Calculated properties

Calculations on hcp Ru in P63/mmc (at 6 GPa) with DFT (PBEsol) yield a bulk modulus B_0 of 380 GPa. Experimentally, Ru (P63/mmc) at ambient pressure has a bulk modulus of 320.8 GPa (298 K, isothermal). Calculations on TiAgGa2 in I-4m2 with DFT (r2SCAN) yield a bulk modulus B_0 of 110 GPa. Calculations on Sc₂GaAlN₄ in R3m, No. 160 with PET-MAD-S 1.6 (machine-learned potential) yield a bulk modulus B_0 of 229 GPa. Calculations on Hf3ZrN4 in Pm-3m with DFT (PBEsol) yield a bulk modulus B_0 of 288 GPa. With PET-OMAD-S (machine-learned potential), we obtain for Ba in Im-3m a bulk modulus B_0 of 6 GPa. Experimentally, it has a bulk modulus of 10.5 GPa. With MACE-MPA-0 (machine-learned potential), we obtain for TiAgCuRu in P4mm a bulk modulus B_0 of 103 GPa. Calculations on TiSi₂C₃ in I4̄m2, No. 119 with DFT (PBEsol) yield a bulk modulus B_0 of 200 GPa. Calculations on LaIn in Pm3̄m, No. 221 (on the lattice of YIn) with DFT (PBEsol) yield a bulk modulus B_0 of 95 GPa.